Simulation summary

Calculations on an O atom (bonded to 1 In, 1 Ga and 1 Zn; 3.88 Å from the defect) at an O vacancy (charge +2; the missing O was bonded to 1 In and 2 Ga; nearest metals Ga at 1.9 Å, Ga at 2.2 Å, In at 2.7 Å, Ga at 3.2 Å and Zn at 3.5 Å) in InGaZnO₄ in a low-density amorphous state at 5.24 g/cm³ with LAK on r2SCAN geometries (remark: such values missed their lab check; a learned potential made the glass) yield a ¹⁷O quadrupolar coupling constant C_Q of 4.55 MHz. Calculations on an N atom (bonded to 3 C and Al) of intact adsorbed AlH3(NEtMe2) on α-cristobalite SiO2(101) with 4.9 single silanols per nm² (coverage 0.61 per nm²) with r2SCAN+rVV10 yield a minimum bond distance r_min(N–C) of 1.47 angstrom, a longest N–C bond length of 1.49 angstrom, an internuclear distance of the nitrogen-aluminum bond of 2.12 angstrom and a height h above the top non-H atom of the adsorbate-free slab of 3.0 angstrom.